Calculated properties

At the PBEsol ΔSCF on r2SCAN+rVV10 geometries level, a Cl atom (bonded to Ir of the surface) of reacted SOCl2 (split into ClOS (on Ir and O) and Cl (on Ir)) on Ir(111), with a quarter layer of O in fcc hollows (2×2) (coverage 0.98 per nm²) (remark: not checked against measurements; other products may be lower) shows a core-level Cl 2p3/2 binding-energy shift (relative to Cl bonded to S in gaseous SOCl2, after adding the adsorbate-free surface's work function) of -3.00 eV. At the HSE06 ΔSCF on r2SCAN+rVV10 geometries level, a Cl atom (in Cl5W; bonded to W, and to Al of the surface; Cl-W 2.87 Å, Cl-surface Al 2.23 Å) of reacted WCl6 (split into Cl5OW (with O from the slab, on Al) and Cl (on Al)) on clean α-Al2O3(0001) (coverage = 0.73/nm2) (remark: not checked against measurements; other products may be lower) shows a core-level Cl 2p3/2 binding-energy shift (relative to Cl bonded to W in gaseous WCl6) of -1.88 eV. At the HSE06 ΔSCF on r2SCAN+rVV10 geometries level, a Cl atom (in Cl3Hf; bonded to Hf) of reacted HfCl4 (split into Cl3Hf (on O and Y) and Cl (on Y)) on uncovered (111) face of Y2O3 in its bixbyite form (coverage = 0.52/nm2) (remark: not checked against measurements; other products may be lower) shows a core-level Cl 2p3/2 binding-energy shift (relative to Cl bonded to Hf in gaseous HfCl4) of -3.55 eV. At the r2SCAN ΔSCF on r2SCAN+rVV10 geometries level, a Cl atom (bonded to Zr; one of 4 alike) of intact adsorbed ZrCl4 on a-Si3N4 carrying 4.3 F and 4.3 NH per square nanometre (coverage = 0.86/nm2) (remark: not checked against measurements; one small patch, and a learned potential made the glass; the surface is metastable, as it has a lower form) shows a core-level Cl 2p3/2 binding-energy shift (relative to Cl bonded to Zr in gaseous ZrCl4) of -2.12 eV, an initial-state part of the Cl 2p3/2 shift (relative to Cl bonded to Zr in gaseous ZrCl4) of -1.17 eV and a final-state (screening) part of the Cl 2p3/2 shift (relative to Cl bonded to Zr in gaseous ZrCl4) of -0.95 eV.